Calculated properties

DFT-PBE gives the (11-20) surface of SiGe [P3m1] (6.0 Å film, hydrogen-capped) a nucleus-to-nucleus film thickness excluding hydrogen atoms of 3.922 Å and a closest contact distance among atoms other than hydrogen of 2.352 Å.